DFT results

formula; symmetry; case; theory; remark; result
Hf5IrNi2; Fmmm; neutral nickel antisite on the hafnium site (Ni_Hf) (15-fold site), 32-atom simulation cell; r²SCAN; -; D(E) averaged from about 0.4 eV below to about 0.4 eV above EF 0.874 states/eV per atom
Ga5N4P; R3m; neutral missing gallium atom (v_Ga) (site 2 of 5), 30-atom simulation cell; r²SCAN; -; D(E) averaged from about 0.4 eV below to about 0.4 eV above EF 0.264 states/eV per atom
Ta8V; I4/mmm; hafnium substituting for tantalum (Hf_Ta) (14-fold site), sublattice concentration 1/24; PBEsol; -; D(E) averaged from about 0.4 eV below to about 0.4 eV above EF 1.372 states/eV per atom
ordered HfIn0.5Al0.5; P4/mmm; -; r2SCAN+rVV10+SOC; -; D(E) averaged from about 0.4 eV below to about 0.4 eV above EF 0.601 states/eV per atom
TaNb2Rh3; P4/mmm; neutral missing tantalum atom (v_Ta), 24-atom simulation cell; r²SCAN; -; D(E) averaged from about 0.4 eV below to about 0.4 eV above EF 0.724 states/eV per atom
VMn3Te8; -; free-standing 2D crystal; r²SCAN; -; "D(E) averaged from about 0.4 eV below to about 0.4 eV above EF 0.406 states/eV per atom; near-EF spin polarization 69.53 %; maximum spin magnetic moment on a single atom 3.641 μ_B"
YRh2NiB; P2/m; Ag substituting for Ni, 1 in 6; optB88-vdW; -; D(E) averaged from about 0.4 eV below to about 0.4 eV above EF 0.295 states/eV per atom
InAl3N3P; P3m1; arsenic substituting for phosphorus (As_P), sublattice concentration 1/4; mBEEF; -; D(E) averaged from about 0.4 eV below to about 0.4 eV above EF 0.067 states/eV per atom
Y2Rh5P2; P4/mmm; tellurium substituting for phosphorus (Te_P), sublattice concentration 1/8; rev-vdW-DF2; -; D(E) averaged from about 0.4 eV below to about 0.4 eV above EF 0.478 states/eV per atom
CrPt5As; P4/mmm; aluminum substituting for platinum (Al_Pt) (12-fold site), sublattice concentration 1/20; SOGGA; -; "D(E) averaged from about 0.4 eV below to about 0.4 eV above EF 0.756 states/eV per atom; near-EF spin polarization 59.25 %; net spin magnetic moment per cell 13.27 μ_B; maximum spin magnetic moment on a single atom 2.872 μ_B"
NbPtB; Cmcm; neutral oxygen interstitial (O_i), 30-atom simulation cell; HSEsol; -; D(E) averaged from about 0.4 eV below to about 0.4 eV above EF 0.279 states/eV per atom
ZrV2WN2; Pmma; -; r²SCAN; -; D(E) averaged from about 0.4 eV below to about 0.4 eV above EF 0.479 states/eV per atom
Fe4Co2PtNi9; Pmmm; gallium substituting for nickel (Ga_Ni) (site 2 of 5), x_Ga = 5.56%; LDA; -; "D(E) averaged from about 0.4 eV below to about 0.4 eV above EF 1.013 states/eV per atom; near-EF spin polarization -52.05 %; net spin magnetic moment per cell 38.92 μ_B; maximum spin magnetic moment on a single atom 2.798 μ_B"
RuWO5; Pmma; nitrogen substituting for oxygen (N_O) (next to 2 Ru), sublattice concentration 1/20; HSEsol; doubtful: the average over energy may be far from the value at the Fermi level itself, and can even change the other way; D(E) averaged from about 0.4 eV below to about 0.4 eV above EF 0.133 states/eV per atom
CrCo5As; P4/mmm; -; vdW-DF-cx; doubtful; "D(E) averaged from about 0.4 eV below to about 0.4 eV above EF 1.098 states/eV per atom; near-EF spin polarization -31.93 %; maximum spin magnetic moment on a single atom 0.858 μ_B"
Ti3Ru8Al5; I4mm; neutral missing aluminum atom (v_Al) (site 5 of 5), 32-atom simulation cell; PBEsol; -; D(E) averaged from about 0.4 eV below to about 0.4 eV above EF 0.789 states/eV per atom